First-principles data

Within CCSD(T)//ωB97X-D3(BJ), dissociative ionization of gaseous HNO<sub>3</sub> into HONO + O⁺ + 2 e⁻ by electron impact (parent molecule: nitric acid) is found to have a thermochemical threshold energy at 0 K of 16.54 eV. A C atom (bonded to 2 O) of intact adsorbed CO2 on Ru(0001) with one hcp-bound O atom per four top-layer Ru atoms (2×2 periodicity) (areal coverage of 0.99 per square nanometer) was studied in r2SCAN on r2SCAN+rVV10 geometries, where its Bader charge of C (ground state) equals 2.22 e, its Bader charge of C (with the core hole, counting its charge) equals 0.91 e and its adsorbate's gain of Bader electrons with the core hole (which overstates the charge transfer) equals 0.80. Within PBE0-D3(BJ) on r2SCAN+rVV10 geometries, the reaction Si-O + H2O → Si-OH + H-O of one molecule with one Si-O bond in a-SiOCN containing 11 at.% H (Si<sub>40</sub>O<sub>40</sub>N<sub>18</sub>C<sub>10</sub>H<sub>14</sub> cell) (one typical site, d(Si–O) = 1.66 Å, ∠Si–O–Si = 120°, attacked Si coordination 2 O + 1 N + 1 C, leaving O coordination 2 Si) (remark: the glass is a bond-switching model) is found to have a theoretical gap of the cell at Γ (before the molecule comes) of 6.04 eV and a theoretical gap of the cell at Γ (with the molecule beside it, before it reacts) of 6.08 eV. Randomly placed B atoms on N sites in Ta2N [P-3m1] (3.0 per 100 lattice sites, or 9% of the N sites, atoms at rest, averaged over directions) was studied in LDA + Kubo-Greenwood on PBEsol geometries (remark: not checked against measurements; the extrapolation to zero broadening is over 20% unsure), where its residual resistivity equals 8.2 μΩ cm and its residual resistivity per defect concentration equals 2.7 μΩ cm per % of sites. Within CCSD(T)//ωB97X-D3(BJ), the gas-phase ion-pair formation e⁻ + ZrMeF3 → ZrMeF2⁺ + F⁻ + e⁻ (remark: not checked against measurements) is found to have a thermochemical threshold energy at 0 K of 10.87 eV. Within PBE0-D3(BJ)//ωB97X-D3(BJ), the electron-induced dipolar dissociation of gaseous NiCl(OH) into NiCl⁺ and OH⁻ (remark: not checked against measurements) is found to have a thermochemical threshold energy at 0 K of 11.21 eV. the reaction AlH3(N(CH3)3)* → AlH2(N(CH3)3)* + H* on Ir(111) was studied in optB88-vdW//rev-vdW-DF2 (remark: the same calculation in rev-vdW-DF2 missed its lab check; it probably has a faster way to split), where its activation barrier from the adsorbed reactant equals 0.13 eV and its energy of the transition state relative to the gas-phase reactant equals -4.14 eV. V<sub>Y</sub> in cubic Y<sub>2</sub>O<sub>3</sub> (charge +1, spin 1, on the Y site with 6 O at a mean 2.28 Å, about C1 symmetry, nucleus: Y with 6 O at 2.17 to 2.40 Å, 2.4 Å from the atom with the most spin) was studied in hybrid DFT (HSE06) (remark: the state is in doubt; the isotropic part lacks core polarization), where its isotropic ⁸⁹Y hyperfine coupling a equals 1.83 MHz and its axial ⁸⁹Y hyperfine coupling b (A∥ = a + 2b) equals -0.30 MHz. Within r2SCAN ΔSCF on r2SCAN+rVV10 geometries, a C atom (in C11H25HfN3; bonded to 3 H and N; 3.5 Å above the adsorbate-free surface's top heavy atom) of reacted HfCp(NMe2)3 (turned into C11H25HfN3 (with H2 from the slab, on O)) on α-SiO<sub>2</sub>(0001) (quartz) with 9.7 geminal Si–OH groups per nm² (areal coverage of 0.70 per square nanometer) (remark: not checked against measurements; other products may be lower) is found to have a core-level C 1s binding-energy shift (relative to C bonded to 3 H and N in gaseous HfCp(NMe2)3) of 1.64 eV, an initial-state part of the C 1s shift (relative to C bonded to 3 H and N in gaseous HfCp(NMe2)3) of 2.06 eV and a final-state (screening) part of the C 1s shift (relative to C bonded to 3 H and N in gaseous HfCp(NMe2)3) of -0.42 eV. the gas-phase dissociative ionization e⁻ + ZrEtCl3 → ZrCl3⁺ + C2H5 + 2 e⁻ was studied in ωB97M-V//ωB97X-D3(BJ) (remark: not checked against measurements), where its thermochemical threshold energy at 0 K equals 10.69 eV. Within HSE06-D3//r2SCAN+rVV10, atomic N adsorbed on diamond(100)-(2×1), with one H on each dimer atom (coverage 0.99 per nm², reacted: NH (with H from the surface, on C)) (remark: not checked against measurements; other products may be lower) is found to have a reactive adsorption energy from the gas (negative if exothermic) of -3.03 eV. Within rev-vdW-DF2, AlH3 adsorbed on Co(0001) (remark: some starts fell apart, so it may be short-lived) is found to have a zero-point energy change on adsorption of 0.03 eV, a net Bader charge on the adsorbate of 0.30 e, a work function change on adsorption (one adsorbate per 0.85 nm²) of -0.68 eV and a highest harmonic wavenumber of the adsorbate of 1357 cm-1. Within optB86b-vdW, a vertical stack of monolayer PtS<sub>2</sub> (top) and polar monolayer CuInP<sub>2</sub>S<sub>6</sub> (bottom) (√3×√3 on 1×1 cells, rotated by 30°, the polar layer strained to fit, as the polar layer's dipole switches from away from PtS2 to toward it) (remark: not checked against measurements) is found to have a change in energy of -2.17 meV/Å², a change in the electrostatic potential step (vacuum above minus below) of 1.112 V, a change in the conduction band offset (PtS2's edge minus the polar layer's) of -0.888 eV and a change in the mean electrostatic potential at PtS2's atoms relative to the polar layer's of 0.721 V. Within transition-state theory on optB88-vdW//r2SCAN+rVV10, the reaction [C6H5S]* + Mo(CO)6 → [C6H5S]Mo(CO)5* + CO at a full inhibitor layer of benzenethiol (bound by PhSH + OH* → C6H5S* + H2O; 2.7 per nm²) on amorphous Al2O3 with 7.2 OH per nm² (1.11 nm² cell, gas at 10 Pa) (remark: not checked against measurements; from a constrained structure, not a true saddle; one patch of a glass that a learned potential made; the slab has a lower form; with estimated vibrations) is found to have a log10 of the net rate per site in s⁻¹, ignoring competing reactions (150 °C) of -4.6, a log10 of the net rate per site in s⁻¹, ignoring competing reactions (250 °C) of -3.7 and a log10 of the net rate per site in s⁻¹, ignoring competing reactions (350 °C) of -3.2. Within DFT (r2SCAN), Ag diffusion by exchange with a vacancy in NiSi [Pnma] (substitutional on the Si site, paired with a Si vacancy, b < a < c setting, chemical potentials limited by the elemental phases or spontaneous vacancy formation, competing compounds neglected) (remark: this method missed its lab check; an upper bound; diffusion in real samples may be far faster) is found to have an activation energy of diffusion with equilibrium vacancies (Ni-rich) of 2.14 eV and an activation energy of diffusion with equilibrium vacancies (Si-rich) of 3.09 eV. MoO(C<sub>2</sub>H<sub>5</sub>)Cl<sub>2</sub>* → MoO(C<sub>2</sub>H<sub>4</sub>)Cl<sub>2</sub>* + H* on Mo(110) was studied in harmonic transition-state theory on rev-vdW-DF2 (remark: this method missed its lab check on barriers), where its log10 of the forward rate constant in s⁻¹ (200 °C) equals 8.9, its log10 of the forward rate constant in s⁻¹ (300 °C) equals 9.6, its log10 of the forward rate constant in s⁻¹ (400 °C) equals 10.1 and its log10 of the backward rate constant in s⁻¹ (300 °C, per site at unit coverages) equals 3.2.